First-principles data

[r2SCAN shifted to the HSE06 gap + SOC] Tl₆PbCl₈ (space group No. 148): absorption threshold for vertical transitions at α = 1 μm⁻¹ = 3.64 eV, calculated offset of the absorption onset above the band gap = 0.04 eV, absorption threshold for vertical transitions at α = 10 μm⁻¹ = 3.70 eV, direct optical absorption coefficient α at λ = 589 nm = 0.00 per μm, ideal solar cell efficiency η (thickness L = 0.5 μm, direct absorption) = 0.7 %
[r2SCAN+rVV10 shifted to the HSE06 gap] CsRbSiSeS₂ (space group No. 12): absorption threshold for vertical transitions at α = 1 μm⁻¹ = 4.06 eV, calculated offset of the absorption onset above the band gap = 0.45 eV, absorption threshold for vertical transitions at α = 10 μm⁻¹ = 4.56 eV, direct optical absorption coefficient α at λ = 589 nm = 0.00 per μm, ideal solar cell efficiency η (thickness L = 0.5 μm, direct absorption) = 0.0 %
[r2SCAN shifted to the HSE06 gap] KHTeO3 (space group P-1): absorption threshold for vertical transitions at α = 1 μm⁻¹ = 4.91 eV, calculated offset of the absorption onset above the band gap = 0.31 eV, absorption threshold for vertical transitions at α = 10 μm⁻¹ = 5.36 eV, direct optical absorption coefficient α at λ = 589 nm = 0.00 per μm, ideal solar cell efficiency η (thickness L = 0.5 μm, direct absorption) = 0.0 %
[r2SCAN shifted to the HSE06 gap] ZrGeO₄ (zirconium germanate) (space group No. 141): absorption threshold for vertical transitions at α = 1 μm⁻¹ = 6.51 eV, calculated offset of the absorption onset above the band gap = 0.20 eV, absorption threshold for vertical transitions at α = 10 μm⁻¹ = 6.89 eV, direct optical absorption coefficient α at λ = 589 nm = 0.00 per μm, ideal solar cell efficiency η (thickness L = 0.5 μm, direct absorption) = 0.0 %
[r2SCAN shifted to the HSE06 gap] ScInF₄ (space group No. 15): absorption threshold for vertical transitions at α = 1 μm⁻¹ = 4.03 eV, calculated offset of the absorption onset above the band gap = 0.36 eV, absorption threshold for vertical transitions at α = 10 μm⁻¹ = 4.47 eV, direct optical absorption coefficient α at λ = 589 nm = 0.00 per μm, ideal solar cell efficiency η (thickness L = 0.5 μm, direct absorption) = 0.0 %
[r2SCAN+rVV10 shifted to the HSE06 gap] LiPaBr₅ (space group No. 15): absorption threshold for vertical transitions at α = 1 μm⁻¹ = 4.53 eV, calculated offset of the absorption onset above the band gap = 1.26 eV, absorption threshold for vertical transitions at α = 10 μm⁻¹ = 5.58 eV, direct optical absorption coefficient α at λ = 589 nm = 0.00 per μm, ideal solar cell efficiency η (thickness L = 0.5 μm, direct absorption) = 0.2 %
[r2SCAN shifted to the HSE06 gap] LaAlGeO5 (space group C2/c): absorption threshold for vertical transitions at α = 1 μm⁻¹ = 5.78 eV, calculated offset of the absorption onset above the band gap = 0.29 eV, absorption threshold for vertical transitions at α = 10 μm⁻¹ = 6.40 eV, direct optical absorption coefficient α at λ = 589 nm = 0.00 per μm, ideal solar cell efficiency η (thickness L = 0.5 μm, direct absorption) = 0.0 %
[r2SCAN+U shifted to the HSE06 gap] NiSe₂O₅ (nickel diselenite) (space group No. 15): absorption threshold for vertical transitions at α = 1 μm⁻¹ = 4.68 eV, calculated offset of the absorption onset above the band gap = 0.18 eV, absorption threshold for vertical transitions at α = 10 μm⁻¹ = 4.85 eV, direct optical absorption coefficient α at λ = 589 nm = 0.00 per μm, ideal solar cell efficiency η (thickness L = 0.5 μm, direct absorption) = 0.0 %
[r2SCAN+U+rVV10 shifted to the HSE06 gap] C₁₂H₂₄Ba₂Cl₂N₄NiO₁₈ (space group No. 2): absorption threshold for vertical transitions at α = 1 μm⁻¹ = 4.28 eV, calculated offset of the absorption onset above the band gap = 0.45 eV, absorption threshold for vertical transitions at α = 10 μm⁻¹ = 4.60 eV, direct optical absorption coefficient α at λ = 589 nm = 0.00 per μm, ideal solar cell efficiency η (thickness L = 0.5 μm, direct absorption) = 0.0 %
[r2SCAN shifted to the HSE06 gap] CaVAsO6 (space group P-31c): absorption threshold for vertical transitions at α = 1 μm⁻¹ = 3.40 eV, calculated offset of the absorption onset above the band gap = 0.29 eV, absorption threshold for vertical transitions at α = 10 μm⁻¹ = 3.62 eV, direct optical absorption coefficient α at λ = 589 nm = 0.00 per μm, ideal solar cell efficiency η (thickness L = 0.5 μm, direct absorption) = 1.8 %
[r2SCAN shifted to the HSE06 gap] MgAu₂(SO₄)₄ (space group No. 43): absorption threshold for vertical transitions at α = 1 μm⁻¹ = 3.71 eV, calculated offset of the absorption onset above the band gap = 0.12 eV, absorption threshold for vertical transitions at α = 10 μm⁻¹ = 3.80 eV, direct optical absorption coefficient α at λ = 589 nm = 0.00 per μm, ideal solar cell efficiency η (thickness L = 0.5 μm, direct absorption) = 0.6 %
[r2SCAN+U shifted to the HSE06 gap] Mo₂O₃ (molybdenum(III) oxide) (space group No. 167): absorption threshold for vertical transitions at α = 1 μm⁻¹ = 2.88 eV, calculated offset of the absorption onset above the band gap = 0.08 eV, absorption threshold for vertical transitions at α = 10 μm⁻¹ = 3.10 eV, direct optical absorption coefficient α at λ = 589 nm = 0.00 per μm, ideal solar cell efficiency η (thickness L = 0.5 μm, direct absorption) = 5.8 %